AM05 predicts that ordered TaNbVAs$_{0.5}$P$_{2.5}$ (Cm) (remark: doubtful: it includes the strain energy of another functional's geometry) has an energy of mixing from Ta2Nb4AsP5 and Ta2V4AsP5 in the Cm structure of 14.58 meV/atom.